Simulation summary

crystal	space group	functional	result
Co-Pd-Zn compound CoPdZn₂	P4/mmm, no. 123	DFT-r2SCAN	NN Co–Zn separation 2.54 Å; NN Pd–Zn separation 2.62 Å
ordered CaCu₂As₀.₅P₁.₅	P4̄m2, no. 115	DFT-r2SCAN	Ca 3d partial density of states at the Fermi level per eV per Ca atom 0.12; Cu 3d partial density of states at the Fermi level per eV per Cu atom 0.17; As 4s partial density of states at the Fermi level per eV per As atom 0.043; As 4p partial density of states at the Fermi level per eV per As atom 0.42; P 3p partial density of states at the Fermi level per eV per P atom 0.38
NpO₂(NO₃)₂·3H₂O	P1̄, no. 2	r²SCAN+rVV10	E_VBM − E_VBM(opposite spin) 1.02 eV; CBM offset between the two spin channels 0.48 eV
SrGeSeO₆	P312, no. 149	r²SCAN shifted to the HSE06 gap	direct-transition absorption onset at α = 1 × 10⁴ cm⁻¹ 5.20 eV; theoretical absorption edge offset above E_g 0.42 eV; direct-transition absorption onset at α = 10 × 10⁴ cm⁻¹ 5.62 eV; coefficient of direct absorption for 589 nm light 0.00 per μm; photovoltaic efficiency limit of a 0.5 μm film from direct optical transitions 0.0 %
Sc-Pt-Zn compound Sc₂PtZn₁₆	R3m, no. 160	DFT-r2SCAN	cell volume per atom 14.9 A^3/atom
RuSiP₃O₁₁	R3̄c, no. 167	DFT-r2SCAN	electric field gradient V_zz at Ru 20.3 ×10²¹ V/m²; quadrupole asymmetry parameter for ruthenium 0.00; magnitude of the Ru quadrupole coupling constant 226 MHz; highest ν_NQR(Ru) 67.7 MHz; electric field gradient V_zz at Si -0.131 ×10²¹ V/m²; quadrupole asymmetry parameter for silicon 0.00
Co₂AlB₂ (cobalt aluminum boride)	Cmmm, no. 65	r²SCAN + spin-orbit coupling	MAE per unit volume 0.13 MJ/m³; magnetic anisotropy ΔE 0.018 meV per magnetic atom
Sr₂BiRhO₆ (strontium bismuth rhodium oxide)	C2/m, no. 12	DFT-HSE06	theoretical band gap 0.97 eV
K₂Ag₂PuSe₄ (potassium silver plutonium selenide)	C2/m, no. 12	r²SCAN+rVV10	E_form -1.16 eV per atom
Tl2HfF6	P-3m1	DFT-r2SCAN	E_form -3.17 eV per atom
Y3ZnC3	Pmma	r²SCAN+rVV10	real part of the dielectric constant at a wavelength of 633 nm 0.75; imaginary part of the dielectric function at 633 nm 9.3
Ba₂OI₂	Ibam, no. 72	r²SCAN+rVV10	m*_DOS (electrons) 0.54 mₑ; electron effective density of states (Nc) at room temperature 1e+19 per cm³; energy of the next conduction band above the lowest one 1.01 eV; hole effective mass 2.2 mₑ; valence band DOS mass 3.4 mₑ; N_V (300 K) 1.6e+20 per cm³